- SrAlSiN$_{3}$ (No. 4), neutral Si on the Al site (SiAl), 48-atom cell: GGA-PBEsol (remark: doubtful) net spin moment of the cell 0.227 μB, largest spin moment on one atom 0.010 μB
- indium vanadate-V, Se substitutional on In (Se$_{\mathrm{In}}$), 1 in 8: N12 net spin moment of the cell 0.998 μB, largest spin moment on one atom 0.741 μB
- SrAg$_{6}$F$_{8}$ (No. 148), S substitutional on F (SF) (7-fold site), 1 in 16: LDA (remark: doubtful) net spin moment of the cell 0.468 μB, largest spin moment on one atom 0.055 μB
- MnGa$_{2}$O$_{4}$ (manganese gallate) (No. 82), Pb substitutional on Ga (PbGa) (site 2 of 2), 1 in 10: r²SCAN net spin moment of the cell 24 μB, largest spin moment on one atom 4.198 μB
- rock-salt cadmium sulfide (No. 225), Ti substitutional on Cd (TiCd), 1 in 27: GGA-PBEsol (remark: doubtful: the moment doesn't fit the electron count, so bands are partly filled on this k-mesh) net spin moment of the cell 1 μB, largest spin moment on one atom 0.781 μB
- NaZnP (No. 194), Ga substitutional on Zn (GaZn), 1 in 8: r²SCAN (remark: doubtful: the moment doesn't fit the electron count, so bands are partly filled on this k-mesh) net spin moment of the cell 0.630 μB, largest spin moment on one atom 0.095 μB
- inverse perovskite Ti$_{3}$InN, Fe substitutional on In (FeIn), 1 in 8: r²SCAN (remark: doubtful: the moment doesn't fit the electron count, so bands are partly filled on this k-mesh) net spin moment of the cell 4.842 μB, largest spin moment on one atom 2.780 μB
- MgV$_{4}$O$_{10}$ (No. 2), neutral vanadium-site vacancy (v$_{\mathrm{V}}$) (4-fold site), 30-atom cell: LDA+U net spin moment of the cell 1 μB, largest spin moment on one atom 0.627 μB